Computed values

| formula | system | functional | result |
|---|---|---|---|
| saddle point for the gas-phase MoO2(NH2)Cl + NH3 → MoO2(NH2)2 + HCl protonolysis reaction | singlet reaction channel | ωB97X-D3(BJ) | r(Mo–Cl) for the bond being broken 3.25 Å; MBO of the breaking Mo–Cl bond 0.21; r(H–N) for the bond being broken 1.38 Å; MBO of the breaking H–N bond 0.31; interatomic distance R(Mo-N) of the incipient bond 2.05 Å; Mayer's bond order for the nascent molybdenum-nitrogen bond 0.78 |
| gas-phase MoOCl3 + (CH3)2NNH2 ⟶ MoO(CH3N(CH3)NH)Cl2 + HCl | - | ωB97X-D3(BJ) | distance between the Mo and Cl atoms of the reacting bond in the first reactant 2.24 Å; Mayer bond order in reactant 1 of the Mo–Cl bond involved in the reaction 1.09; first reactant's Hirshfeld charge on molybdenum 0.76 e; bond distance d(H–N) (reactant 2, reacting bond) 1.01 Å; Mayer bond order of the second reactant's reacting hydrogen–nitrogen bond 0.99 |
| MoCl4···PH3 precursor complex on the gas-phase protolysis pathway to Mo(PH2)Cl3 + HCl | triplet multiplicity | ωB97X-D3(BJ) | r(Mo–Cl) of the scissile bond 2.26 Å; Mayer bond order of the reaction's scissile Mo–Cl bond 1.04; r(H–P) of the scissile bond 1.41 Å; Mayer bond order of the reaction's scissile H–P bond 0.95; Mo–P distance (bond formed in the reaction) 2.53 Å; Mo-P Mayer bond order (bond formed by the reaction) 0.62 |
| complex of MoOCl2 with SiCl4 produced in the gas-phase abstraction reaction between MoOCl3 and SiCl3 | triplet multiplicity | ωB97X-D3(BJ) | r(Mo–Cl) of the scissile bond 2.72 Å; Mayer bond order of the reaction's scissile Mo–Cl bond 0.30; Si–Cl distance (bond formed in the reaction) 2.07 Å; Si-Cl Mayer bond order (bond formed by the reaction) 1.04 |
| complex of MoCl3 with SiCl4 produced in the gas-phase abstraction reaction between MoCl4 and SiCl3 | spin-3/2 state | ωB97X-D3(BJ) | r(Mo–Cl) of the scissile bond 3.06 Å; Mayer bond order of the reaction's scissile Mo–Cl bond 0.15; Si–Cl distance (bond formed in the reaction) 2.04 Å; Si-Cl Mayer bond order (bond formed by the reaction) 1.13 |
| reactant adduct in the vapor-phase ligand-exchange step MoO(CH3)3Cl + Al(CH3)3 → MoO(CH3)4 + Al(CH3)2Cl | calculated as a singlet | ωB97X-D3(BJ) | r(Mo–Cl) of the scissile bond 2.24 Å; Mayer bond order of the reaction's scissile Mo–Cl bond 1.05; r(Al–C) of the scissile bond 1.98 Å; Mayer bond order of the reaction's scissile Al–C bond 1.02; Mo–C distance (bond formed in the reaction) 3.79 Å; Mo-C Mayer bond order (bond formed by the reaction) 0.00 |
| the gas-phase insertion Mo((CH3)3CN)2Cl2 + SiF2 → Mo((CH3)3CN)2(SiClF2)Cl | - | ωB97X-D3(BJ) | Mo···Cl distance for the cleaved bond in the product 3.73 Å; residual Mo···Cl Mayer bond order in the product after cleavage of that bond 0.06; Mo-Si distance in the product (new bond) 2.47 Å; Mayer bond order between the newly bonded Mo and Si atoms in the product 0.91; Si-Cl distance in the product (new bond) 2.05 Å; Mayer bond order between the newly bonded Si and Cl atoms in the product 1.16 |
| an intermediate of the gas-phase ligand exchange MoOCl3 + Al(C2H5)3 → MoO(C2H5)Cl2 + Al(C2H5)2Cl | doublet, with both the old and the new bonds, off the path | ωB97X-D3(BJ) | r(Mo–Cl) of the scissile bond 2.47 Å; Mayer bond order of the reaction's scissile Mo–Cl bond 0.63; r(Al–C) of the scissile bond 2.26 Å; Mayer bond order of the reaction's scissile Al–C bond 0.32; Mo–C distance (bond formed in the reaction) 2.23 Å; Mo-C Mayer bond order (bond formed by the reaction) 0.75 |